## bare Ru(0001), reaction thiophene → C4H3S* + H* (by C-H scission), 1.01 nm² cell
RPBE//r2SCAN+rVV10 results
remark: not checked against measurements
E(adsorbed products) − E(separated reactants): -0.70 eV

## decomposition of adsorbed CH3C(O)2CC(CH2)O to adsorbed CH3C(O)O and adsorbed CH2C(C)O on the Mo(111) surface
rev-vdW-DF2 results
remark: not checked against measurements
ΔE_rxn (species adsorbed separately): -0.62 eV